Computed values

We ran DFT-PBEsol on orthorhombic Sc8Se5S (space group Immm, orthorhombic) and found that its density of states within about 0.4 eV of the Fermi level is 0.578 states/eV per atom and its energy of mixing from Sc4S3 and Sc4Se3 in the Cmmm structure is 5.996 meV/atom.

When tetragonal La5Ag2In (space group I4/mcm, tetragonal) is calculated with DFT-PBEsol, the density of states within about 0.4 eV of the Fermi level is 1.332 states/eV per atom.

When monoclinic Ti7Fe5Co (space group Cm, monoclinic) is calculated with DFT-r2SCAN (remark: doubtful), the density of states within about 0.4 eV of the Fermi level is 0.876 states/eV per atom, the spin polarisation near the Fermi level is 3.13 % and the largest spin moment on one atom is 2.371 μB.

We ran vdW-DF3-opt1 on silver replacing platinum in cubic Hf2MoPt (space group Fm-3m, cubic) (1 of 8 replaced) and found that its density of states within about 0.4 eV of the Fermi level is 0.470 states/eV per atom.

We ran DFT-HSE06 on Co3Cu2 (space group Cm) (remark: doubtful: the cells may be in different spin or electronic states, so their differences needn't come from the stated change) and found that its density of states within about 0.4 eV of the Fermi level is 0.295 states/eV per atom, its spin polarisation near the Fermi level is -31.98 % and its largest spin moment on one atom is 2.110 μB.

We ran rSCAN on a neutral missing platinum atom in cubic NbPtCu4 (space group F-43m, cubic) (24-atom supercell) (remark: doubtful: the average over energy may be far from the value at the Fermi level itself, and can even change the other way) and found that its density of states within about 0.4 eV of the Fermi level is 0.506 states/eV per atom.

We ran DFT-PBEsol on a neutral missing indium atom in hexagonal PdAu3Cu2In3 (space group P-62m, hexagonal) (27-atom supercell) and found that its density of states within about 0.4 eV of the Fermi level is 0.325 states/eV per atom.

We ran DFT-PBEsol on orthorhombic Zr2SnGe (space group Pmc2_1, orthorhombic) and found that its density of states within about 0.4 eV of the Fermi level is 0.351 states/eV per atom.